Ga₂AlAs₂Sb [I-4m2], +0.5% biaxial strain in the (001) plane
functional: DFT (PBE)
lowest optical phonon frequency at Γ (imaginary shown as negative): 58.34 cm-1

CuAu-ordered InGaP2 [P-4m2]
functional: PET-OMat-S (machine-learned potential)
atomic volume: 23.6 Å³/atom